Calculated properties

At the r2SCAN level, a neutral vacancy on the Mg sublattice (site 1 of 3) in calcium magnesium phosphide (CaMg5P4) (space group P-3m1) (40 atoms per supercell) shows an average displacement of first-nearest-neighbor atoms away from the defect site of 0.083 angstrom and a max. displacement of host atoms of 0.174 angstrom.

According to HSE06, a neutral vacancy on the Te sublattice (site 1 of 2) in Mg3Cd3S4Te2 (space group Pm) (48 atoms per supercell) has an average displacement of first-nearest-neighbor atoms away from the defect site of -0.230 angstrom and a max. displacement of host atoms of 0.751 angstrom.

At the r2SCAN level, a neutral vacancy on the In sublattice (site 1 of 3) in In3AlAs2Sb2 (space group P1) (32 atoms per supercell) shows an average displacement of first-nearest-neighbor atoms away from the defect site of -0.357 angstrom and a max. displacement of host atoms of 0.489 angstrom.

According to r2SCAN, a neutral As-on-N antisite in In3GaN2As2 (space group Cmm2) (32 atoms per supercell) has an average displacement of first-nearest-neighbor atoms away from the defect site of 0.382 angstrom and a max. displacement of host atoms of 0.417 angstrom.

According to r2SCAN, a neutral vacancy on the O sublattice (3-fold site) in grattarolaite (Fe3PO7) (33 atoms per supercell) (remark: not the ground state) has an average displacement of first-nearest-neighbor atoms away from the defect site of 0.101 angstrom and a max. displacement of host atoms of 0.688 angstrom.

At the r2SCAN level, a neutral Pt-on-Ge antisite in PtGeTe (space group Pca21) (24 atoms per supercell) shows an average displacement of first-nearest-neighbor atoms away from the defect site of 0.039 angstrom and a max. displacement of host atoms of 0.199 angstrom.

According to r2SCAN, a neutral Hf vacancy (site 1 of 5) in Hf12Al3Sn (space group P4/mmm) (32-atom cell) has an average displacement of first-nearest-neighbor atoms away from the defect site of -0.043 angstrom and a max. displacement of host atoms of 0.106 angstrom.

At the r2SCAN level, a neutral vacancy on the Te sublattice in BeZn2Se2Te (space group P3m1) (24 atoms per supercell) shows an average displacement of first-nearest-neighbor atoms away from the defect site of -0.124 angstrom and a max. displacement of host atoms of 1.418 angstrom.